{"formula": "Ta(CH3O)* + NH2* formation from Ta(CH3O)(NH2)* on the (10-11) plane of ε-TaN with a terminating N layer", "xc": "rev-vdW-DF2", "d(Ta–N) at the transition state for the bond being cleaved [Å]": 3.16, "magnitude of the imaginary vibrational wavenumber at the saddle point, slab kept rigid [cm⁻¹]": 124, "net QTAIM charge on the adsorbate in the transition state [e]": 0.36, "ZPE correction to the forward barrier [eV]": -0.03}